crystal, space group, case, functional, computed largest energy gap near the Fermi level [eV], computed energy of the lowest unoccupied state relative to the highest occupied state [eV], net spin magnetisation per cell [μB], maximum atom-resolved spin moment [μB]
Sr₂PAt, "R3̄m, #166", "neutral Sr vacancy (V_Sr), 28-atom cell", B1WC, 1.234, 0.960, 2, 0.225